First-principles data

Task: estimate the PET-MAD-S 1.6 (machine-learned potential) result for V5Zn [Cmmm].
Answer: shear modulus (Hill average) 42.49 GPa, Young's modulus (Hill average) 116.3 GPa, Poisson's ratio (Hill average) 0.368, longitudinal speed of sound in a polycrystal 5.535 km/s, transverse speed of sound in a polycrystal 2.528 km/s and elastic Debye temperature 357.8 K